First-principles data

Al3Ga5P5As3 in P3m1, #156 was studied in PBEsol, where its volume equals 21.1 Å³ per atom. Within QSGW, B3 zinc oxide (uniaxial strain ∥ [001]: +1.2%) is found to have a computed band gap of 3.82 eV. When unstrained ZnO (zinc blende, F-43m) is measured, the band gap is 3.27 eV. Within LDA, SrBa2NAs in P4/mmm, #123 (remark: without LO-TO splitting) is found to have a top optical phonon of 202 cm⁻¹. ZrHfS3Te in P3m1, #156 (+1.5% isotropic strain within the (0001) plane) was studied in r2SCAN+D3(BJ), where its lattice constant a equals 3.782 Å, its lattice constant c equals 12.14 Å, its density equals 5.450 g/cm³, its mean distance to the nearest neighbour equals 2.620 Å, its shortest distance from S to its first shell of neighbours equals 2.535 Å and its longest distance from S to its first shell of neighbours equals 2.591 Å. Within HSE12s, GaPtPdTi in F-43m, #216 (at the lattice parameters of TiPdNiGa) (remark: without LO-TO splitting) is found to have a top optical phonon of 264 cm⁻¹. Within evGW0@r2SCAN, Ba2AlO3Br in P4/nmm is found to have a computed smallest direct gap of 5.479 eV. Within BEEF-vdW, Mg2Ca2Sr2AsP3 in Cm, #8 (+1.5% [001]/[010] shear strain) is found to have a computed smallest direct gap of 1.519 eV. NbTaZr2Ge2 in Immm, #71 (+3% isotropic strain within the (001) plane) was studied in HSE06 (remark: without LO-TO splitting), where its top optical phonon equals 249 cm⁻¹. ordered Mg0.8Zn0.2Se in R3m, #160 was studied in TASK, where its hole mass (harmonic mean over directions) equals 0.617 m_e. Within optB86b-vdW, Sn2PdSrSi in I4mm, #107 is found to have a density of states within about 0.2 eV of the Fermi level of 0.315 states/eV per atom. YLaAg2Se4 in P2/m, #10 was studied in PBEsol (remark: doubtful), where its hole mass (harmonic mean over directions) equals 0.465 m_e. Within HSE06, Al2MnV in F-43m, #216 (uniaxial strain ∥ [110]: -2%) is found to have a computed smallest direct gap of 0.611 eV, an energy relative to the unstrained cell of 1.463 meV/atom and a uniaxial stress, positive in tension of -1.982 GPa. Hf4AgC2S in P-6m2 was studied in r2SCAN, where its density of states within about 0.2 eV of the Fermi level equals 0.485 states/eV per atom. Within LAK, Nb4CSb2P in P-3m1, #164 is found to have a density of states within about 0.2 eV of the Fermi level of 0.542 states/eV per atom. Within SOGGA, ZnVO3 in Cmcm is found to have a net moment of 0.20 μB per atom. SnSbO2I in I4mm, #107 was studied in GW (G₀W₀@PBEsol), where its computed smallest direct gap equals 2.368 eV. Within r2SCAN, rhombohedral CuLaO3 (under biaxial strain of -1.5% in the (10-10) plane, other dimensions fixed) is found to have a mean distance to the nearest neighbour of 2.031 Å, a shortest distance from Cu to its first shell of neighbours of 1.918 Å and a longest distance from Cu to its first shell of neighbours of 1.930 Å. PtMgCuSb in F-43m, #216 was studied in PET-OMAD-S (machine-learned potential) (remark: without LO-TO splitting), where its top optical phonon equals 235 cm⁻¹. NbPtSe4 in P2/m, #10 (at the lattice parameters of ZrNbSe4) was studied in MS0, where its density of states within about 0.2 eV of the Fermi level equals 0.535 states/eV per atom. Ga3AlBP5 in R3m was studied in GFN1-xTB (tight binding), where its shear modulus (Hill average) equals 38.66 GPa, its Young's modulus (Hill average) equals 99.91 GPa, its elastic constant C11 equals 129.6 GPa, its elastic constant C12 equals 61.56 GPa, its elastic constant C13 equals 43.88 GPa and its elastic constant C33 equals 164.3 GPa. Within PBEsol, Ta5Pt in Cmmm is found to have a bulk modulus of 230 GPa. Within SevenNet-0 (machine-learned potential), Pd3NiW in Cm, #8 is found to have a bulk modulus of 199 GPa. Within PBEsol, SnHfPd6 in Fm-3m, #225 is found to have a density of states within about 0.4 eV of the Fermi level of 0.194 states/eV per atom, a shear modulus (Hill average) of 83.84 GPa, a Young's modulus (Hill average) of 219.8 GPa, a highest zone-centre vibration of the computed cell of 223.6 cm⁻¹, an energy of mixing from Pd3Sn and Pd3Hf in the Pm-3m structure of 14.48 meV/atom and a Poisson's ratio (Hill average) of 0.311. Within SCAN+rVV10, IrNaF6 in R-3, #148 is found to have a net moment of 0.25 μB per atom. Cd8S5Te3 in P3m1 was studied in M06-HF, where its computed band gap equals 5.40 eV. Within r2SCAN, K3H2Cl in P-3m1, #164 (remark: without LO-TO splitting) is found to have a top optical phonon of 737 cm⁻¹. Within optB88-vdW, LaAgTe2 in R-3m, #166 (remark: without LO-TO splitting) is found to have a top optical phonon of 125 cm⁻¹. Within HSE06, Ba2NaO3 in Immm is found to have a computed band gap of 0.00 eV. Pt2Mn3 in P4/mmm, #123 (uniaxial strain ∥ [100]: +1%) was studied in PBEsol (remark: not the ground state; doubtful), where its volume equals 13.7 Å³ per atom. TiAl3-type Pt3Ta was studied in HSE06, where its elastic Debye temperature equals 330.2 K. Ge3Sn in R-3m was studied in r2SCAN, where its energy of formation equals 0.05 eV per atom. Pb3SnO6 in R-3 (-1% uniaxial strain along [11-20]) was studied in MACE-MPA-0+D3(BJ) (machine-learned potential), where its energy relative to the unstrained cell equals -4.065 meV/atom and its uniaxial stress, positive in tension equals 0.463 GPa.